Simulation summary

[r2SCAN ΔSCF on r2SCAN+rVV10 geometries] bare α-Al₂O₃ (0001) substrate, P atom (bonded to 3 Cl, and to Al of the surface) of intact adsorbed PCl3, coverage = 0.73/nm2 (remark: not checked against measurements; at best metastable, as a reacted form is lower): P 2p3/2 BE shift, initial-state part (reference: P bonded to 3 Cl in gas-phase PCl₃) = 0.97 eV